dielectric-dependent r²SCAN hybrid on r²SCAN geometries run on Si (Fd-3m), interstitial Fe at the 30° Shockley partial, Burgers vector 1/6⟨112⟩, line along ⟨110⟩, glide plane (111), core structure: glide set, with its core atoms paired along the line, one defect per 15.4 Å of line (remark: the same calculation in r2SCAN missed its lab check; for the charge and state that HSE06 prefers) finished: dislocation binding energy of the defect with charge +1, positive if attractive = 0.13 eV